First-principles data

F on O's site in amorphous InGaZnO4 of low density (5.24 g/cm³), at an O site originally bonded to Zn at 1.99 Å, Zn at 2.00 Å, In at 2.05 Å, In at 2.16 Å / DFT (r2SCAN) (remark: a learned potential made the glass; not checked against measurements; one site in one model; includes a lasting rearrangement of the glass) / Fermi level, counted upwards from the conduction band minimum, at which the ion takes two electrons and parts into a neutral O vacancy and a distant ion (charge +1): 0.89 eV